Computed values

[revTPSS] Zr2HfPdSi4 (space group Pm): electronic DOS in a window of about ±0.2 eV centered on the Fermi energy = 0.503 states/eV per atom
[rMS-RPBEl] cubic RuH₃ (space group Pm-3m, #221): electronic DOS in a window of about ±0.2 eV centered on the Fermi energy = 0.345 states/eV per atom, mean Fermi velocity ⟨v_F⟩ = 5.832 10⁵ m/s